Simulation summary

fluorinated wurtzite ZnO(10-10), with 11.9 F per nm², ligand transfer F* + BCl3 → Cl* + BFCl2, which hands Cl to a top Zn atom (originally bonded to 4 F and 1 O; already with 1 Cl in place of as many F), 1.34 nm² cell; r²SCAN+rVV10 (remark: the saddle covers only part of the step; the surface is metastable, as it has a lower form); atomic charge of the reacting Zn atom at the transition state from Bader analysis 1.38 e; atomic charge of the reacting F atom at the transition state from Bader analysis -0.76 e; atomic charge of the reacting B atom at the transition state from Bader analysis 2.13 e; atomic charge of the reacting Cl atom at the transition state from Bader analysis -0.71 e
OH-covered amorphous InGaZnO4 (6.9 nm⁻²), etch step HF(g) → F (on 1 In) + H (on 1 O) (HF splitting its H-F bond, starting over Zn and O), simulation cell with a 1.16 nm² cross-section parallel to the surface; r²SCAN+rVV10 (remark: one patch of a glass that a learned potential made; the surface is metastable, as it has a lower form); atomic charge of the reacting Zn atom at the transition state from Bader analysis 1.31 e; atomic charge of the reacting O atom at the transition state from Bader analysis -1.32 e; atomic charge of the reacting F atom at the transition state from Bader analysis -0.79 e; atomic charge of the reacting H atom at the transition state from Bader analysis 0.70 e